First-principles data

At the DFT-r2SCAN level, tetragonal LiMgPt2Sb2 in P-4m2 shows a solar absorptance αs (flat surface) of 29 %, a −ε′/ε″ (633 nm) of 2.84, a reflectivity at 633 nm of 82 % and a visible light transmission (VLT) at 10 nm film thickness of 72 %.
At the DFT-r2SCAN level, hexagonal Lu2Ni12P7 in P-6 shows a solar absorptance αs (flat surface) of 46 %, a −ε′/ε″ (633 nm) of 0.01, a reflectivity at 633 nm of 49 %, a polarization contrast in reflectance at 633 nm of 10 points, a median-to-maximum ratio of the plasma frequencies along the three principal axes of 0.42 and a visible light transmission (VLT) at 10 nm film thickness of 33 %.
According to DFT-r2SCAN, tetragonal SrSnP in P4/nmm has a solar absorptance αs (flat surface) of 56 %, a −ε′/ε″ (800 nm) of 0.00, a reflectivity at 800 nm of 48 %, a visible light transmission (VLT) at 10 nm film thickness of 43 %, a polarization contrast in reflectance at 800 nm of 22 points and a median-to-maximum ratio of the plasma frequencies along the three principal axes of 1.
According to DFT-r2SCAN, orthorhombic PdAsS in Pnma has a solar absorptance αs (flat surface) of 50 % and a visible light transmission (VLT) at 200 nm film thickness of 0.0 %.
According to r2SCAN+rVV10, SrPtZn in Pnma has a solar absorptance αs (flat surface) of 44 %, a −ε′/ε″ (633 nm) of 0.00, a reflectivity at 633 nm of 51 %, a visible light transmission (VLT) at 10 nm film thickness of 25 % and a polarization contrast in reflectance at 633 nm of 7 points.
According to r2SCAN+rVV10, RbHf2Se6 in Immm has a solar absorptance αs (flat surface) of 59 %, a −ε′/ε″ (633 nm) of 0.00, a reflectivity at 633 nm of 40 %, a visible light transmission (VLT) at 200 nm film thickness of 3 % and a polarization contrast in reflectance at 633 nm of 42 points.
At the DFT-r2SCAN level, D022 titanium trialuminide shows a solar absorptance αs (flat surface) of 47 %, a −ε′/ε″ (300 nm) of 0.00, a reflectivity at 300 nm of 49 %, a visible light transmission (VLT) at 10 nm film thickness of 15 % and a polarization contrast in reflectance at 300 nm of 10 points.
According to DFT-r2SCAN, trigonal Pt2Ga3 in P-3m1 has a solar absorptance αs (flat surface) of 44 %, a −ε′/ε″ (633 nm) of 0.00, a reflectivity at 633 nm of 47 %, a visible light transmission (VLT) at 10 nm film thickness of 22 %, a polarization contrast in reflectance at 633 nm of 5 points and a median-to-maximum ratio of the plasma frequencies along the three principal axes of 1.
According to DFT-r2SCAN, Y2Al in Pnma has a solar absorptance αs (flat surface) of 45 %, a −ε′/ε″ (633 nm) of 0.06, a reflectivity at 633 nm of 53 %, a visible light transmission (VLT) at 10 nm film thickness of 27 %, a polarization contrast in reflectance at 633 nm of 7 points and a mean interband contribution to Im ε between 800 and 2500 nm of 33.9.
According to DFT-r2SCAN, tetragonal CaRh2P2 in I4/mmm has a solar absorptance αs (flat surface) of 48 %, a −ε′/ε″ (633 nm) of 0.02, a reflectivity at 633 nm of 53 % and a luminous transmittance T_lum at a film thickness of 10 nm of 32 %.
According to DFT-r2SCAN, tetragonal Rh4GeP in P4/mmm has a solar absorptance αs (flat surface) of 36 %, a −ε′/ε″ (800 nm) of 1.02, a reflectivity at 800 nm of 70 %, a visible light transmission (VLT) at 10 nm film thickness of 30 % and a polarization contrast in reflectance at 800 nm of 2 points.
According to DFT-r2SCAN, orthorhombic LuSi2 (lutetium disilicide) in Cmcm has a solar absorptance αs (flat surface) of 41 %, a −ε′/ε″ (633 nm) of 0.08, a reflectivity at 633 nm of 53 %, a polarization contrast in reflectance at 633 nm of 7 points and a median-to-maximum ratio of the plasma frequencies along the three principal axes of 0.94.
At the DFT-r2SCAN level, orthorhombic Hf2Al3 in Fdd2 shows a solar absorptance αs (flat surface) of 46 %, a −ε′/ε″ (800 nm) of 0.00, a reflectivity at 800 nm of 54 % and a visible light transmission (VLT) at 10 nm film thickness of 22 %.
At the DFT-r2SCAN level, SrCaCu2 in P63mc shows a solar absorptance αs (flat surface) of 31 %, a −ε′/ε″ (555 nm) of 1.73, a reflectivity at 555 nm of 70 %, a visible light transmission (VLT) at 10 nm film thickness of 58 %, a polarization contrast in reflectance at 555 nm of 15 points and a median-to-maximum ratio of the plasma frequencies along the three principal axes of 1.
At the DFT-r2SCAN level, cubic SrTl in Pm-3m shows a solar absorptance αs (flat surface) of 29 %, a −ε′/ε″ (532 nm) of 0.31, a reflectivity at 532 nm of 45 %, a visible light transmission (VLT) at 10 nm film thickness of 50 %, a polarization contrast in reflectance at 532 nm of 0 points and a median-to-maximum ratio of the plasma frequencies along the three principal axes of 1.
At the DFT-r2SCAN level, tetragonal NbPd2Pt in I4/mmm shows a solar absorptance αs (flat surface) of 43 %, a −ε′/ε″ (633 nm) of 0.00, a reflectivity at 633 nm of 55 %, a visible light transmission (VLT) at 10 nm film thickness of 13 %, a polarization contrast in reflectance at 633 nm of 1 points and a median-to-maximum ratio of the plasma frequencies along the three principal axes of 1.
At the DFT-r2SCAN level, tetragonal Th3Ru in I-42m shows a solar absorptance αs (flat surface) of 27 %, a −ε′/ε″ (633 nm) of 0.54, a reflectivity at 633 nm of 72 %, a visible light transmission (VLT) at 10 nm film thickness of 13 %, a polarization contrast in reflectance at 633 nm of 2 points and a median-to-maximum ratio of the plasma frequencies along the three principal axes of 0.69.
At the DFT-r2SCAN level, LuZr3S6 in C2/m shows a solar absorptance αs (flat surface) of 59 % and a visible light transmission (VLT) at 200 nm film thickness of 2 %.
According to DFT-r2SCAN, CaGeSb2 in P4/mmm has a solar absorptance αs (flat surface) of 20 %, a −ε′/ε″ (532 nm) of 1.44, a reflectivity at 532 nm of 79 %, a visible light transmission (VLT) at 10 nm film thickness of 19 % and a polarization contrast in reflectance at 532 nm of 5 points.
At the r2SCAN+rVV10 level, K2Na6Ni3Ga4 in P-3m1 shows a solar absorptance αs (flat surface) of 27 %, a −ε′/ε″ (555 nm) of 1.43, a reflectivity at 555 nm of 65 %, a visible light transmission (VLT) at 10 nm film thickness of 68 %, a polarization contrast in reflectance at 555 nm of 12 points and a median-to-maximum ratio of the plasma frequencies along the three principal axes of 1.
According to DFT-r2SCAN, rhombohedral PtTe in R-3m has a solar absorptance αs (flat surface) of 36 %, a −ε′/ε″ (633 nm) of 0.27, a reflectivity at 633 nm of 63 % and a visible light transmission (VLT) at 10 nm film thickness of 24 %.
According to r2SCAN+rVV10, trigonal Hf2NH2 in P-3m1 has a solar absorptance αs (flat surface) of 30 %, a −ε′/ε″ (633 nm) of 0.66, a reflectivity at 633 nm of 67 % and a polarization contrast in reflectance at 633 nm of 15 points.
At the r2SCAN+rVV10 level, tetragonal BaZnAsP in P4/nmm shows a solar absorptance αs (flat surface) of 54 %, a −ε′/ε″ (633 nm) of 0.00 and a reflectivity at 633 nm of 24 %.
At the DFT-r2SCAN level, tetragonal Li2Sn5 in P4/mbm shows a solar absorptance αs (flat surface) of 13 %, a −ε′/ε″ (800 nm) of 1.54, a reflectivity at 800 nm of 85 %, a visible light transmission (VLT) at 10 nm film thickness of 19 %, a polarization contrast in reflectance at 800 nm of 9 points and a median-to-maximum ratio of the plasma frequencies along the three principal axes of 0.95.